With DD-PBE0 on HSE06 geometries, we obtain for a Sc dopant on an Al site next to a Li dopant on an Al site (ScAl–LiAl) in aluminum nitride AlN (charge 0, spin 1, about Cs symmetry, nucleus: N with 4 Al at 1.88 to 1.90 Å, 2.92 Å from the atom with the most spin, mean of 2 alike) a ¹⁴N Fermi contact hyperfine constant of 1.31 MHz, a nitrogen-14 anisotropic hyperfine parameter (A∥ − a)/2 of 1.15 MHz, a ¹⁴N nuclear quadrupole coupling constant of 0.10 MHz and a net spin within the atom's Voronoi cell of 0.039 electrons.